Simulation summary

Formula	Space group	System	Functional	dNN(Si) at the dislocation core, q = +1 [Å]	Löwdin charge on Si at the dislocation core in charge state +1 [e]	Distance r from the core center, most stable site, charge state +1 [Å]	Excess Voronoi cell volume in the defect-free core at its preferred segregation site (charge state +1) [%]
aluminium arsenide	F4̄3m	Si substituting for As at the Al core of a 90° Shockley partial, Burgers vector 1/6⟨112⟩, line along ⟨110⟩, glide plane (111), core structure: glide set, with the double-period reconstruction, one defect per 16.1 Å of line	r²SCAN	2.40	-0.32	0.3	2.1